{"formula": "tetragonal Fe2Co", "sg": "#139", "case": "neutral missing cobalt atom, 27-site supercell", "xc": "GGA-PBEsol", "N(E) within ~0.4 eV of E_F [states/eV per atom]": 0.725, "spin polarization near E_F [%]": -36.46, "total spin moment m_s of the cell [μB]": 60.79, "largest atomic spin magnetic moment [μB]": 2.718}
{"formula": "monoclinic Pt3Ag2Cu2", "sg": "#12", "xc": "HSE", "N(E) within ~0.4 eV of E_F [states/eV per atom]": 0.333}
{"formula": "orthorhombic NbMoB2", "sg": "#38", "case": "substitutional tantalum on the niobium site, 1 of 7 replaced", "xc": "r²SCAN", "N(E) within ~0.4 eV of E_F [states/eV per atom]": 0.360}
{"formula": "Ti5TaSb2", "sg": "P-4m2", "case": "neutral Ti vacancy (site 2 of 2), 32-atom cell", "xc": "mBEEF", "N(E) within ~0.4 eV of E_F [states/eV per atom]": 1.221}
{"formula": "L12 AuCu3", "sg": "Pm-3m", "xc": "r²SCAN", "N(E) within ~0.4 eV of E_F [states/eV per atom]": 0.271}
{"formula": "trigonal NbWSi2C4", "sg": "#156", "xc": "HSEsol", "N(E) within ~0.4 eV of E_F [states/eV per atom]": 0.243}
{"formula": "VSnS4", "sg": "Imma", "xc": "LDA", "N(E) within ~0.4 eV of E_F [states/eV per atom]": 0.578, "spin polarization near E_F [%]": 37.38, "largest atomic spin magnetic moment [μB]": 0.784}
{"formula": "monoclinic LiAg3Ru2O6", "sg": "#12", "xc": "HSE", "N(E) within ~0.4 eV of E_F [states/eV per atom]": 0.003, "largest atomic spin magnetic moment [μB]": 1.369}
{"formula": "CsCl-type LaAg", "sg": "#221", "case": "substitutional palladium on the silver site, 1 of 16 replaced", "xc": "HSE", "N(E) within ~0.4 eV of E_F [states/eV per atom]": 0.769}
{"formula": "Nb2Cr", "sg": "I4/mmm", "xc": "rVV10", "N(E) within ~0.4 eV of E_F [states/eV per atom]": 1.109}
{"formula": "orthorhombic ordered LaAs0.8Sb0.2", "sg": "#71", "case": "substitutional tellurium on the arsenic site (site 1 of 2), 1 of 12 replaced", "xc": "LDA", "N(E) within ~0.4 eV of E_F [states/eV per atom]": 0.169}
{"formula": "monoclinic Ag3InGa2Se6", "sg": "#12", "xc": "GGA-PBEsol", "N(E) within ~0.4 eV of E_F [states/eV per atom]": 0.351, "ΔH_mix relative to AgInSe2 (R-3m) and AgGaSe2 (R-3m) [meV per atom]": 5.795}
{"formula": "tetragonal Ba2TiRuO6", "sg": "#123", "case": "neutral missing ruthenium atom, 40-site supercell", "xc": "GGA-PBEsol", "N(E) within ~0.4 eV of E_F [states/eV per atom]": 0.391}
{"formula": "orthorhombic ordered Ga0.8Al0.2Sb", "sg": "#22", "case": "substitutional silicon on the antimony site (site 3 of 3), 1 of 15 replaced", "xc": "r²SCAN", "N(E) within ~0.4 eV of E_F [states/eV per atom]": 0.372}
{"formula": "B11 TiAu", "sg": "#129", "case": "substitutional sodium on the titanium site, x_Na = 25%", "xc": "rev-vdW-DF2", "N(E) within ~0.4 eV of E_F [states/eV per atom]": 1.095}
{"formula": "Sc3In5", "sg": "Cmmm", "xc": "SCAN+rVV10", "N(E) within ~0.4 eV of E_F [states/eV per atom]": 0.576}
{"formula": "hexagonal Fe3GaSi2", "sg": "#191", "case": "substitutional cobalt on the iron site, x_Co = 11.1%", "xc": "HSE", "N(E) within ~0.4 eV of E_F [states/eV per atom]": 0.239, "spin polarization near E_F [%]": -25.74, "total spin moment m_s of the cell [μB]": 17.78, "largest atomic spin magnetic moment [μB]": 2.419}
{"formula": "NiCuS4", "case": "P substituting for S (site 2 of 2) in a sheet, 1 in 24", "xc": "AM05", "N(E) within ~0.4 eV of E_F [states/eV per atom]": 0.380}
{"formula": "211 MAX phase Nb2AlC", "xc": "AM05+SOC", "N(E) within ~0.4 eV of E_F [states/eV per atom]": 0.374}
{"formula": "tetragonal BaNi4Au8", "sg": "#139", "xc": "r²SCAN", "N(E) within ~0.4 eV of E_F [states/eV per atom]": 0.768}
{"formula": "monoclinic Mo9NiSi6", "sg": "#5", "case": "neutral missing molybdenum atom (15-fold site), 32-site supercell", "xc": "optPBE-vdW", "N(E) within ~0.4 eV of E_F [states/eV per atom]": 0.645}
{"formula": "tetragonal Ti2IrRh9", "sg": "#123", "xc": "HSE", "N(E) within ~0.4 eV of E_F [states/eV per atom]": 0.575}
{"formula": "orthorhombic MoPt2Si3", "sg": "#26", "case": "substitutional copper on the platinum site (10-fold site), 1 of 8 replaced", "xc": "r2SCAN+rVV10", "N(E) within ~0.4 eV of E_F [states/eV per atom]": 0.240}
{"formula": "CoNi3GeSi3", "sg": "R3", "case": "Sn substituting for Ge, 1 in 4", "xc": "HSE", "N(E) within ~0.4 eV of E_F [states/eV per atom]": 0.221}